{"formula": "tetragonal KRbCu2C4", "sg": "P4/mmm, #123", "case": "1/1 superlattice", "xc": "PBEsol", "atomic volume [Å³ per atom]": 23.3}
{"formula": "hexagonal Hf2Ru2SiGe", "sg": "P-6m2, #187", "case": "1/1 superlattice", "xc": "r2SCAN", "atomic volume [Å³ per atom]": 16.2}
{"formula": "tetragonal Ti2W4MnCo", "sg": "P-4m2, #115", "case": "1/1 superlattice", "xc": "PBEsol", "atomic volume [Å³ per atom]": 14.3}
{"formula": "Gd2Ir3Rh3C2", "sg": "R-3m", "case": "2 + 2 superlattice", "xc": "PBEsol", "atomic volume [Å³ per atom]": 14.4}
{"formula": "monoclinic CoPdB2", "sg": "P21/c, #14", "case": "2/2 superlattice", "xc": "r2SCAN", "atomic volume [Å³ per atom]": 9.0}
{"formula": "SnMgSeTe", "sg": "P63mc", "xc": "SG4", "atomic volume [Å³ per atom]": 30.2}
{"formula": "WV2Re2Al", "sg": "Pm", "case": "2 + 2 superlattice", "xc": "r2SCAN", "atomic volume [Å³ per atom]": 14.8}
{"formula": "tetragonal In2BiAs", "sg": "P-4m2, #115", "xc": "r2SCAN", "atomic volume [Å³ per atom]": 33.3}
{"formula": "tetragonal BaSe2Te", "sg": "P-421m, #113", "xc": "PBEsol", "atomic volume [Å³ per atom]": 28.0}
{"formula": "tetragonal Ca6Mg2CN", "sg": "P4/mmm, #123", "case": "2/2 superlattice", "xc": "r2SCAN", "atomic volume [Å³ per atom]": 26.3}
{"formula": "orthorhombic Nb5RuSiGe", "sg": "Pmm2, #25", "case": "1/1 superlattice", "xc": "HSE06", "atomic volume [Å³ per atom]": 15.9}
{"formula": "Mg2HgAs2", "sg": "P3m1", "xc": "PET-OMat-S (machine-learned potential)", "atomic volume [Å³ per atom]": 22.4}
{"formula": "TiBrClI2", "sg": "Cmmm", "case": "1 + 1 superlattice", "xc": "r²SCAN+D3(BJ)", "atomic volume [Å³ per atom]": 31.2}
{"formula": "Li4SiGeTe6", "sg": "Pmm2", "case": "1 + 1 superlattice", "xc": "PBEsol", "atomic volume [Å³ per atom]": 29.2}
{"formula": "orthorhombic LuNiAl2", "sg": "Cmcm, #63", "xc": "r2SCAN", "atomic volume [Å³ per atom]": 16.8}
{"formula": "cubic AlCo2", "sg": "Fd-3m, #227", "xc": "PBEsol", "atomic volume [Å³ per atom]": 11.7}
{"formula": "CaLaCuSe3", "sg": "P21/m", "xc": "r2SCAN", "atomic volume [Å³ per atom]": 26.1}
{"formula": "KAu2P", "sg": "I-42d", "xc": "PET-OMat-S (machine-learned potential)", "atomic volume [Å³ per atom]": 32.2}
{"formula": "monoclinic HfTaTeSSe2", "sg": "Pm, #6", "case": "2/2 superlattice", "xc": "rVV10", "atomic volume [Å³ per atom]": 24.6}
{"formula": "Ru2BC", "sg": "P-6m2", "case": "4 + 4 superlattice", "xc": "PBEsol", "atomic volume [Å³ per atom]": 9.8}
{"formula": "BaSrAu2P2", "sg": "I-4m2", "case": "1 + 1 superlattice", "xc": "r2SCAN", "atomic volume [Å³ per atom]": 24.5}
{"formula": "orthorhombic BaAg2ZnSi", "sg": "Imm2, #44", "xc": "PBEsol", "atomic volume [Å³ per atom]": 21.8}
{"formula": "Pd2AlSn", "sg": "P21/c", "case": "2 + 2 superlattice", "xc": "PBEsol", "atomic volume [Å³ per atom]": 17.1}
{"formula": "tetragonal In2Ga2P2AsSb", "sg": "P-4, #81", "case": "2/2 superlattice", "xc": "HSE06", "atomic volume [Å³ per atom]": 25.5}